First-principles data

The etch step (*Ge)2(*GeH)GeF + H2O(g) → (*Ge)(*GeH)GeF(OH) + *GeH (H2O breaking the Ge-Ge back bond) on germanium (100) surface in the 2×1 reconstruction with one hydrogen atom at each end of every dimer (cell area 1.28 nm²) was studied in r²SCAN+rVV10, where its Ge-O distance at the transition state (a bond that the reaction forms) equals 1.92 Å, its Ge-H distance at the transition state (a bond that the reaction forms) equals 1.81 Å, its oxygen–hydrogen separation in the transition state for the bond that breaks equals 1.23 Å, its TS bond distance of the Ge–Ge bond cleaved in the reaction equals 3.31 Å and its lower limit on the imaginary-mode frequency ν_i at the saddle point equals 904 cm-1.
a shorted capacitor of polar (Pca21) HfO2 (001) between Pt(111) electrodes (8 cation planes thick, fcc Pt strained to fit the film, abrupt single-domain model, polarization counted from cubic fluorite) was studied in LDA on r²SCAN+rVV10 geometries (remark: the same calculation in HSE06 missed its lab check; the electrode is strained by up to 6.2%; an electrode reconstructed), where its E_C − E_F at the interface that the polarisation points away from equals 2.66 eV, its E_C − E_F at the interface that the polarisation points towards equals 2.88 eV, its hole barrier height for polarization directed away from the interface equals 1.66 eV and its hole barrier height for polarization directed toward the interface equals 1.43 eV.
Within r²SCAN+rVV10, the reaction BuSH → SBu* + H* (by S-H scission, opening one of the surface's Si-O bonds; BuSH = butanethiol) on alpha-cristobalite SiO2(101) with 4.9 surface OCH3 sites/nm² (surface cell area 1.63 nm²) (remark: this method missed its lab check on barriers) is found to have an energy barrier with respect to the adsorbed state of 1.92 eV and a transition-state energy relative to the separated reactants of 1.42 eV.
The Sn_Ti–Va_Ti complex in rock-salt TiN (No. 225) (in the most stable geometry along its diffusion pathway) was studied in DFT-PBEsol (remark: a rival form or path lies close; not checked against measurements), where its Ω_rel equals 3.6 Å3.
Within ωB97M-V//ωB97X-D3(BJ), gaseous BHF (name: fluorohydridoboron) is found to have an IP_ad of 7.82 eV.
The etch step *CoBr + *Br → CoBr2(g) (the Co is an adatom, and takes Br from the terrace) on Co(0001) bearing 4.8 terrace Br per nm² (0.84 nm² supercell) was studied in RPBE//r²SCAN+rVV10 (remark: not checked against measurements; the open-shell product is less sure), where its largest cumulative energy rise from any state to a later one on the reaction and desorption pathway equals 1.64 eV.
the gas-phase reaction SiCl4 + NH3 → SiCl3(NH2) + HCl was studied in ωB97M(2)//PBE0-D3(BJ), where its ΔH_298K for the reaction equals 14.0 kJ mol⁻¹.
Within DFT-r2SCAN, an In atom (bonded to 5 O; 2.54 Å from the defect) at interstitial H (charge +1; as a hydroxyl; nearest metals In at 2.5 Å, In at 2.7 Å, Ga at 2.7 Å, In at 2.8 Å and In at 2.9 Å) in amorphous In-Ga-Zn-O (In:Ga:Zn = 10:1:1) (remark: such values missed their lab check, which had only other elements; a learned potential made the glass; includes a lasting rearrangement of the glass) is found to have a quadrupole coupling constant C_Q of ¹¹⁵In of 264 MHz and an asymmetry parameter of the nuclear quadrupole interaction of 0.38.